| formula | method | remark | valence-band discontinuity ΔE$_V$ [eV] | ΔE$_{CB}$ [eV] |
|---|---|---|---|---|
| Si3Ge5 on Ge at −0.6% strain | VASP (LAK) | positive if it keeps its carrier in the second material | 0.263 | -0.132 |
| cation-first CdSe-on-GaIn$_3$As$_4$ heterojunction at a strain of +0% | VASP (PBE) | positive if it keeps its carrier in the second material | 0.886 | -0.144 |
| cation-first AlP/SiGe$_3$ at −0.5% strain with As–Zn pairs | Our DFT code (PBE) | positive if it keeps its carrier in the second material | 0.849 | 0.325 |
| In2AsSb on GaInAs2 at +0.5% strain, cation first | VASP (PBE) | positive if it keeps its carrier in the second material | -0.559 | 0.0444 |
| In$_2$PAs-on-AlGaSb$_2$ stack (AlGaSb$_2$ strain −1.8%, anion-first sequence) | Our DFT code (r²SCAN) | positive if it keeps its carrier in the second material | 0.552 | -0.613 |
| Ge$_7$Sn/Ge at −1.2% strain | VASP (PBE) | positive if it keeps its carrier in the second material | -0.218 | -0.277 |
| Al2Ga2PAs3 on GaAs at +0% strain, cation first | Our DFT code (r²SCAN) | positive if it keeps its carrier in the second material | 0.279 | 0.303 |
| InP/GaInAs$_2$ (ε = +0.25%, cation-first stacking, Si–Si pairs) | VASP (PBE) | positive if it keeps its carrier in the second material | 0.872 | -0.0358 |
| cation-first AlInAs$_2$-on-AlIn$_3$As$_4$ heterojunction at a strain of +0.25% | Our DFT code (LDA) | positive if it keeps its carrier in the second material | -0.0368 | 0.321 |
| cation-first GaInAsSb-on-InAs heterojunction at a strain of +1% | VASP (PBE) | positive if it keeps its carrier in the second material | -0.320 | 0.152 |
| cation-first AlIn$_3$As$_4$-on-AlGaAsSb heterojunction at a strain of +0.7% | Our DFT code (PBE) | positive if it keeps its carrier in the second material | 0.352 | -0.331 |
| GaInAs$_2$-on-Ga$_2$AsSb stack (Ga$_2$AsSb strain +0%, anion-first sequence) | Our DFT code (PBE) | positive if it keeps its carrier in the second material | 0.301 | -0.236 |
| cation-first AlSb-on-GaSb heterojunction at a strain of +0.9% | Our DFT code (r²SCAN) | positive if it keeps its carrier in the second material | 0.391 | 0.727 |
| cation-first InP/GaInAs$_2$ at +0.5% strain with Se–Zn pairs | VASP (PBE) | positive if it keeps its carrier in the second material | -0.139 | 0.973 |
| AlInP2 on Ga3InAs4 at −1% strain, cation first | VASP (LAK) | positive if it keeps its carrier in the second material | 0.700 | 0.567 |
| cation-first Al$_2$In$_2$As$_3$Sb-on-AlGa$_3$Sb$_4$ heterojunction at a strain of +0% | HSE06 with PBE spin-orbit shift and PBE potential alignment | positive if it keeps its carrier in the second material | 0.374 | -0.534 |